{"compound": "Si on the Sc site at the Σ5 (310)[001] symmetric tilt grain boundary of L1_2 Al₃Sc", "system": "solute coverage 0.95 atoms/nm²", "method": "RPBE", "remark": "not checked against measurements", "segregation energy at the most favourable site relative to the corresponding bulk Al₃Sc site, negative if bound [eV]": -1.24}